Compound  Space group  Method  Result
PbOS  #129  r2SCAN+rVV10  softest optical mode frequency at q = 0 (negative if unstable) -104.1 cm-1
ordered Sr<sub>0.5</sub>Ca<sub>0.5</sub>SnO<sub>3</sub>  #123  LAK  calculated minimum vertical band gap 3.439 eV